Crystal, Case, Method, Remark, Result
"Si–Si bond-breaking reaction of F⁻ with Si(SiH3)(SnH3)(OH)-SiH3, a cluster model for SiGeSn, in water", "with 3 extra explicit water molecules and 1 M etchant, via an associative route", ωB97M-V/SMD//B3LYP-D4, this method missed its lab check, "electronic energy change on forming the reactant complex from the isolated reactants -50.4 kJ/mol; electronic energy of transition state 1 (silicon–fluorine bond formation) referenced to the infinitely separated reactants -32.7 kJ/mol; electronic energy change from the separated reactants to the first intermediate (adduct) -49.7 kJ/mol; electronic energy of TS2 (Si–Si bond cleavage) relative to separated reactants 8.9 kJ/mol; electronic energy of the second intermediate (bond cleaved, new group on the central atom) relative to the separated reactants -3.7 kJ/mol; electronic energy change from the separated reactants to transition state 3 (hydrogen transfer) 2.0 kJ/mol"
single Cu adatom on the Ta(110) surface whose outermost layer is one-quarter Ru, -, r2SCAN+rVV10, this method missed its lab check on metal adatoms; the added element's arrangement is assumed, adatom binding energy relative to the free atom (negative = bound) -3.945 eV
gas-phase DI process e⁻ + Li(OAc) → Li + OAc⁺ + 2e⁻ accompanied by isomerization of the fragment ion, -, B2GP-PLYP-D3(BJ)//ωB97X-D3(BJ), not checked against measurements, thermochemical threshold E_th(0 K) 12.75 eV
Ba-substituted polar orthorhombic ZrO2 with Ba on 3.12% of cation sites and 1.56% of the O sites vacant to compensate it, "ε = +1% (biaxial), (001) film, Zr31BaO63 SQS supercell, uniform P reversal, oxygen moving across the cation planes via a Pbcm structure", DFT (PBEsol), not checked against measurements, "polarization switching barrier 134.3 meV per formula unit; ΔE between final and initial polarization states, E_final − E_initial, with dopants kept on their original sites -0.1 meV per formula unit; P_s = ΔP/2 along the c axis 64.9 μC/cm2"